Calculated properties

Bi₂SnCu (space group No. 122) by SOGGA11 → theoretical energy gap 0.0 eV
In₈As₇Sb (space group No. 115), (001)-plane biaxial strain: +1.2% by r2SCAN+D3(BJ)-ATM → theoretical energy gap 0.0 eV
W3Se2Te4 (space group P-6m2) by DFT-HSE06 → theoretical energy gap 0.7 eV
Pd₅Pt₃ (space group No. 119) by DFT-PBEsol → theoretical energy gap 0.0 eV
C₄H₅N₃O₂ (space group No. 1) by DD-r2SCANH → theoretical energy gap 5.1 eV
Ba₂FeTaO₆ (barium iron tantalate) (space group No. 123), (001)-plane biaxial strain: +1.6% by GAM (remark: not the ground state) → theoretical energy gap 0.0 eV
Al₂AgCo (space group No. 225), at 7.5 GPa by DFT (LDA) → theoretical energy gap 0.0 eV
Na₂CsP (space group No. 225) by evGW0@r2SCAN → theoretical energy gap 2.1 eV
AlNiCe (space group No. 189), using the CeNiCd cell parameters by DFT-r2SCAN → theoretical energy gap 0.0 eV
sinoite (disilicon dinitride oxide), +2.4% shear deformation between [100] and [001] by M08-HX → theoretical energy gap 8.3 eV
NaLiRu2S6 (space group C2) by DFT-HSE06 → theoretical energy gap 1.3 eV
CaCu3O4 (space group Cmmm), -1.5% uniaxial strain along [010], other dimensions held by PBEsol+DMFT → theoretical energy gap 0.0 eV